| Crystal | Symmetry | Theory | Absolute value of eQV_zz/h at the nitrogen nucleus [MHz] | Maximum nitrogen nuclear quadrupole resonance (NQR) frequency [MHz] |
|---|---|---|---|---|
| tetragonal La2VAgN | P4/mmm | r²SCAN | 1.87 | 1.40 |